Crystal; Symmetry; Case; Method; Remark; Result
oxidative addition Pt(CH2CHCH2)2(g) + SiHCl3(g) → PtH(CH2CHCH2)2(SiCl3)(g); -; -; ωB97X-D3(BJ); -; "interatomic distance of the former Si–H bond in the product 2.49 Å; residual Si···H Mayer bond order in the product after cleavage of that bond 0.14; Pt–Si internuclear separation for the product's new bond 2.27 Å; Mayer bond order (MBO) of the newly formed Pt–Si bond in the product 0.87; Pt–H internuclear separation for the product's new bond 1.58 Å; Mayer bond order (MBO) of the newly formed Pt–H bond in the product 0.78"
orthorhombic antipolar ZrO2 (space group No. 61, Pbca) containing barium on 6.25% of its cation sites and charge-balancing oxygen vacancies on 3.12% of its O sites; -; film constrained in plane to the (001) net of the polar phase, biaxially strained by 0%, own lowest-energy orientation, alloy modeled by one Zr30Ba2O62 SQS; HSE06 on r2SCAN+rVV10 geometries; not checked against measurements; "highest occupied state relative to that of the polar Pca2_1 film (anion alignment) -0.12 eV; conduction band minimum relative to that of the polar Pca21 film (aligned at the anions) -0.01 eV"
gallium zinc oxide (amorphous, 1 Ga per 5 Zn); -; "Zn atom (bonded to 3 O; to 4 O without the defect; 3.24 Å from the defect) at interstitial H (charge -1; as H on metal; nearest metals Zn at 1.6 Å, Ga at 1.7 Å, Ga at 3.1 Å, Zn at 3.2 Å and Zn at 3.4 Å)"; LAK on r2SCAN geometries; "such values missed their lab check; a learned potential made the glass; usually not the lowest form at this charge"; QCC C_Q for Zn-67 59.6 MHz
pristine (-111) facet of m-ZrO2; -; "N atom (bonded to 2 C and Ti, and to Zr of the surface; one of 2 alike) of intact adsorbed Ti(NMe2)4, 0.75 nm⁻² coverage"; PBEsol ΔSCF on r2SCAN+rVV10 geometries; its lab check passed, but had no case like this; N 1s binding energy (referenced to the vacuum level of the adsorbate-free surface, calibrated to one measured line) 402.82 eV
amorphous multicomponent oxide with In, Ga and Zn cations in a mole ratio of 2:3:1; -; "Ga atom (neighbours O at 1.89, 1.91, 1.94, 1.94 and 2.19 Å; nearest metal Ga at 3.05 Å), no defects, quench #5"; HSE06 ΔSCF on r2SCAN geometries; "not checked against measurements; a learned potential made the glass"; ΔBE(Ga 2p) relative to the Ga mean in the defect-free film 0.29 eV
reactant complex of the gas-phase reaction MoH2Cp2 + SiH(OSiH3)3 → MoH(Si(OSiH3)3)Cp2 + H2; -; "singlet; second reactant: a molecular model of a hydride; surface modeled: silica"; ωB97X-D3(BJ); -; "Mo-H internuclear distance for the bond broken in going from reactants to products 1.67 Å; Mo–H Mayer BO (bond cleaved in the reaction) 0.80; H-Si internuclear distance for the bond broken in going from reactants to products 1.47 Å; H–Si Mayer BO (bond cleaved in the reaction) 0.97; r(Mo–Si) for the bond made in the reaction 4.38 Å; Mayer bond index of the Mo-Si bond that the reaction creates 0.03"
reaction Sc(Me-amd)3* → Sc(Me-amd)2* + Me-amd* on Al/Sc-terminated Al3Sc(111) precovered with 2.5 CH3CH(CH2)CH3 per nm²; -; 2.03 nm² cell, Me-amd: N,N'-dimethylacetamidinate; harmonic transition-state theory on RPBE//rev-vdW-DF2; may be too fast, as any rise to the separated fragments isn't counted; log10 of the unblocked reaction probability per gas-surface encounter at 300 °C (no blocking by the layer) -43.0
a-InGaZnO4 functionalized with OH at 6.9 groups/nm²; -; "surface Ga atom (bonded to 3 O, and to N of the adsorbate; 0.9 Å below the adsorbate-free surface's top heavy atom) beside the adsorbed product of the step O-H* + O-W(NtBu)2(NMe2)* → (O)2W(NtBu)2* + HNMe2 (earlier: W(NtBu)2(NMe2)2 binds at O-H and loses NMe2 as HNMe2), 0.86 nm⁻² coverage"; PBEsol ΔSCF on r2SCAN+rVV10 geometries; "its lab check passed, but had no case like this; one small patch, and a learned potential made the glass; the surface is metastable, as it has a lower form; its calibration, in a metal, may not carry over; the product may have lower forms"; Ga 2p3/2 binding energy (referenced to the vacuum level of the adsorbate-free surface, calibrated to one measured line) 1121.96 eV
a-SiO2 with a free-OH surface coverage of 1.4 groups/nm²; -; etch step (*O)3SiF + HF(g) + H2O(g) → (*O)2SiF2 + *OH + H2O(g) (HF breaking the Si-O back bond, with H2O as the proton's relay), Si site with initial bond lengths Si-F 1.58 Å and Si-O 1.63, 1.63, 1.65 Å, breaking the 1.65 Å bond, 1.45 nm² cell; r2SCAN+rVV10; "one patch of a glass that a learned potential made; one site of one small amorphous model; the surface is metastable, as it has a lower form"; theoretical gap between the highest occupied and lowest unoccupied levels of the thin slab before reaction, including surface states 5.83 eV
H-terminated Si(100)-(2×1) (initially one H per dimer atom) with 5.1 H atoms per nm² replaced by Br; -; recoil ejection of SiBr from the surface, 1.18 nm² cell, 0 K, initial velocity along the outward normal given to the whole SiBr unit, which is anchored by 3 Si-Si bonds and whose Si sits 2.08 Å below the top atom; r2SCAN molecular dynamics; "this method missed its lab check on differences between elements' cohesive energies; a weaker kick already tears the group apart; the threshold for a recoil of one of its atoms alone could be quite different"; "threshold recoil energy 17.1 eV; threshold recoil energy normalized to the frozen-atom removal energy 2.74"
indium gallium oxide (amorphous, 2 In per 1 Ga); -; O atom (bonded to 3 In and 1 Ga at 1.94 to 2.27 Å), no defects, quench #3; HSE06 on r2SCAN geometries; "such values missed their lab check; a learned potential made the glass; the sign means little, as η is near 1"; oxygen-17 quadrupolar coupling C_Q 2.06 MHz
vitreous Y2Si2O7; -; reaction Si-O + NH3 → Si-NH2 + H-O of one molecule with one Si-O bond, for one 1.61 Å Si–O bond chosen for a low-energy transition state, attacked Si bonded to 4 O, leaving O bonded to 1 Si and 2 Y at 120° and 130° to that bond; r2SCAN on r2SCAN+rVV10 geometries; "barely checked against measurements; a learned potential made the glass; other bonds change too; probably about 0.2 eV too low, to judge by coupled cluster on molecules; the search is unsure in glasses with a metal; the attacked bond doesn't fully break; a higher saddle may lie on the way"; relative TS energy ΔETS (w.r.t. the gas-phase reactant and guest-free glass) 0.98 eV
Ta on the Si sublattice at the (113) twin in C54 TiSi2; -; 2.79 solutes/nm², a < b < c setting; r2SCAN + Landauer transport; "this method missed its lab check on pure metals' clean boundaries; may not be converged"; "change in specific resistance relative to the clean grain boundary 0.12 fΩ m²; resistance-area product 1.79 fΩ m²; mean electron reflection probability 51.8 %; Landauer conductance per unit area 0.2890 ×10¹⁵ S/m²"
amorphous multicomponent oxide with In, Ga and Zn cations in a mole ratio of 1:3:6; -; "O atom (bonded to 1 Ga and 3 Zn; 2.91 Å from the defect) at interstitial H (charge -1; as H on metal; nearest metals Zn at 1.6 Å, Zn at 1.7 Å, Zn at 2.9 Å, Zn at 3.1 Å and Zn at 3.2 Å)"; r2SCAN meta-GGA; "not checked against measurements; a learned potential made the glass; usually not the lowest form at this charge; includes a lasting rearrangement of the glass; without the cell's charged background, about 0.2 eV higher per unit of positive charge; with the core hole its sign may differ"; "ΔEB(O 1s, initial state) with respect to the pristine-film O average 0.77 eV; initial-state chemical shift of the O 1s XPS binding energy from the same atom's defect-free value 0.09 eV"
pristine (-111) facet of m-HfO2; -; "surface Hf atom (bonded to 6 O, and to F of the adsorbate; 1.2 Å below the adsorbate-free surface's top heavy atom) beside intact adsorbed hexafluorobutadiene, 0.76 nm⁻² coverage"; HSE06 ΔSCF on r2SCAN+rVV10 geometries; "its lab check passed, but had no case like this; at best metastable, as a reacted form is lower; less sure for a transition metal in a compound"; ΔBE(Hf 4f7/2) vs. the substrate peak 0.35 eV
HfO2-on-SiO2 dielectric stack on the (110) surface of silicon; -; "O atom (bonded to 1 Si at 1.63 Å and 1 Hf at 1.91 Å with an angle of 163°; 5.1 Å from the defect's centre; at the SiO2/HfO2 interface nearest the channel's lower face) at interstitial H (charge -1; 0.6 Å into the amorphous SiO2 from the SiO2/HfO2 interface nearest the channel's lower face) in a stack"; PBEsol ΔSCF on HSE06 geometries; "atoms' shifts narrowly missed their lab check; one small model of the interface"; "ΔEB(O 1s) relative to the same atom in the defect-free system -0.15 eV; O 1s chemical shift due to initial-state effects, relative to the same atom in the defect-free system -0.15 eV; final-state (screening) contribution to the O 1s binding energy shift relative to the same atom in the defect-free structure 0.00 eV"
monoclinic Ga2O3; -; Ca(Ga), charge +1, spin 1, on the Ga site with 6 O at a mean 2.00 Å, about C1 symmetry, nucleus: Ga with 4 O at 1.81 to 1.88 Å, 4.99 Å from the atom with the most spin; r2SCAN on HSE06 geometries; -; "⁶⁹Ga quadrupole coupling constant 31.6 MHz; site spin magnetisation (Voronoi-cell integration) -0.004 electrons"
amorphous In-Zn oxide (In:Zn = 1:3); -; "Zn atom (bonded to 4 O; 3.19 Å from the defect) at an O vacancy (charge 0; the missing O was bonded to 2 In and 2 Zn; nearest metals Zn at 1.8 Å, In at 2.2 Å, In at 2.2 Å, Zn at 2.4 Å and Zn at 3.1 Å)"; r2SCAN meta-GGA; "not checked against measurements; a learned potential made the glass; it may ionize in a larger cell; with the core hole its sign may differ"; "ΔEB(Zn 1s, initial state) with respect to the pristine-film Zn average 0.20 eV; initial-state chemical shift of the Zn 1s XPS binding energy from the same atom's defect-free value 0.04 eV"
amorphous In-Ga-Zn oxide (In:Ga:Zn = 2:1:2); -; "In atom (with a share of the trapped electrons; neighbours O at 2.16, 2.19 and 2.21 Å; nearest metal Zn at 2.59 Å; 1.94 Å from the defect) at an O vacancy with one H 3.5 Å away (charge -1; as H on metal; the missing O was bonded to 1 In, 1 Ga and 1 Zn; the metals nearest to the vacant site are Zn at 1.7 Å, In at 1.9 Å, In at 2.4 Å, Zn at 3.3 Å and In at 3.4 Å)"; HSE06 ΔSCF on r2SCAN geometries; "not checked against measurements; a learned potential made the glass; it may ionize in a larger cell; metals trap two of the electrons, and in HSE06 such forms are almost never as stable as charge +1; without the cell's charged background, about 0.2 eV higher per unit of positive charge"; ΔBE(In 3d) relative to the In mean in the defect-free film -0.44 eV
gas-phase dissociative electron attachment e⁻ + Te(NH2)(OtBu) → Te(NH2) + OtBu⁻; -; -; ωB97M-V//ωB97X-D3(BJ); not checked against measurements; 0 K thermochemical limit for the reaction 0.57 eV
zinc-blende GaP; F-43m; Si on Ga's site next to a vacancy of Ga, charge 0, spin 1, about Cs symmetry, nucleus: P with 4 Ga at 2.36 to 2.38 Å, 3.84 Å from the atom with the most spin, mean of 2 alike; DD-PBE0 on HSE06 geometries; -; site spin magnetisation (Voronoi-cell integration) 0.045 electrons
Sn on Ga's site near the interface of amorphous SiO2 on amorphous InGaZnO4 (model 2); -; at a depth of 3.9 Å in amorphous InGaZnO4 from interface 1, 4-fold coordinated by O; TASK; "one site in one model; shallow levels aren't counted"; q for E_VBM ≤ EF ≤ E_CBM in a-InGaZnO4 1 e
aqueous cleavage of the Sn-O bond of Sn(OH)3-OSn(OH)2CH3 (a cluster model of a tin-oxo resist) by H2O2 (keeping its O-O bond); -; with 3 extra explicit water molecules and 1 M etchant, route where the new group first attaches to the metal; ωB97M-V/SMD//B3LYP-D4; "this method missed its lab check; includes the metal's uptake of water; the metal may hold too few waters; forms with a further bridge, which can be much lower, were left out"; "relative Gibbs energy of the pre-reactive complex (25 °C, separated reactants as zero) -52.5 kJ/mol; first transition-state free energy referenced to the reactants at infinite separation (tin–oxygen bond formation, 25 °C) -25.1 kJ/mol; G(first intermediate) − G(separated reactants) at 25 °C (intermediate with the bond intact and a new non-water group on the metal) -46.8 kJ/mol; relative free energy of the bond-intact second intermediate bearing a new non-aqua ligand on the metal (25 °C, sum of isolated reactants set to zero) -46.3 kJ/mol; TS3 free energy vs. free reactants (Sn-O bond rupture, 25 °C) -6.1 kJ/mol; G_rel of the product complex (25 °C, reference: infinitely separated reactants) -33.3 kJ/mol"
a 5-atom Ni cluster on Ir(111); -; lowest heaped or upright form; r2SCAN+rVV10; -; "d_min(Ni-Ni) in the cluster 2.32 Å; closest contact with a surface Ir atom 2.42 Å; Bader charge transfer from the cluster to the support (positive when the cluster loses electrons) 0.94 e; net Hirshfeld spin moment of the cluster 5.0 μ_B; cluster–substrate binding energy excluding the relaxation of the detached cluster (positive = bound) 10.99 eV"
4H-SiC; -; F(i)–Ga(Si) complex, 4H, q = 0, Cs symmetry; r2SCAN meta-GGA; -; "d(F–C) at the defect 1.468 Å; total spin magnetic moment 0 μ_B"
a 4-atom Ta cluster on bare ZrN(100); -; lowest form found, unreacted with the surface; GGA-PBEsol; the same calculation in r2SCAN+rVV10 missed its lab check; "binding energy per atom relative to isolated adatoms (positive = bound) 1.92 eV; adatom detachment energy (one atom, final state an isolated adatom) 3.63 eV; energy per atom relative to the bulk metal 1.73 eV; per-atom atomization energy of the supported cluster, to free atoms and the bare surface 7.21 eV; E_2 + E_2 − EN (adsorbed clusters, N the total number of atoms) 2.94 eV"
2H-WSe2; P6_3/mmc; O(Se)–Cl(Se) complex, 2H polytype, at the measured lattice, charge 0, Cs symmetry, local vibrational mode: the 2nd highest of 4; HSE06 hybrid DFT; -; vibrational wavenumber in the harmonic approximation using a cell with 72 sites and a single k point 510 cm^-1
α-Al2O3; R-3c; H(i)–C(O) complex, M_tot = 1 μ_B at q = +2, M_tot = 0 μ_B at q = +1, metastable state at q = +2; DD-r2SCAN; one charge is never the lowest (negative U); "configuration coordinate displacement ΔQ for the +2/+1 transition 1.86 amu^½ Å; maximum ionic displacement between the +2 and +1 charge states 0.47 Å"
rutile TiO2; P4_2/mnm; Mo(Ti), net charge +2 e; r2SCAN meta-GGA; such values missed their lab check; "initial-state O 1s BE shift vs. pristine bulk (one atom at 3.6 Å from the defect center, lower-valued of 2 distinct environments there) -0.07 eV; oxygen 1s initial-state chemical shift in binding energy, referenced to the perfect lattice and averaged over the 2 atoms in the higher-valued of 2 distinct sets lying 3.6 Å from the centre of the defect 0.00 eV; initial-state O 1s core-level shift (CLS) in binding energy vs. pristine bulk, mean over 2 atoms 4.6 Å from the defect centre 0.13 eV"
antipolar orthorhombic (Pbca) ZrO2 with Ce on 12.5% of the cation sites; -; clamped to the polar phase's (111) plane at -2% biaxial strain, in its own lowest orientation, one quasi-random Zr28Ce4O64 cell; r2SCAN meta-GGA; not checked against measurements; film energy relative to the polar orthorhombic phase (Pca2_1) film -6.3 meV per formula unit
gaseous Mo(vtms)(CO)4; -; name: tetracarbonyl(vinyltrimethylsilane)molybdenum; ωB97M-V//ωB97X-D3(BJ); a structure keeps a stray imaginary mode; "Mo 4d character of the orbital vacated on vertical ionization 66 %; O 2p character of the orbital vacated on vertical ionization 17 %; C 2p character of the orbital vacated on vertical ionization 14 %; root-mean-square (RMS) radius of the orbital from which the electron is removed in vertical ionization 1.8 Å"
interstitial chlorine in amorphous indium gallium zinc oxide (In:Ga:Zn = 1:3:2); -; average over sites; HSE06 (relaxed in HSE06); "a learned potential made the glass; not checked against measurements; a lower hop is often missed; one hop doesn't show how mobile it is"; minimum hopping barrier Eb of Cl in charge state -1 1.34 eV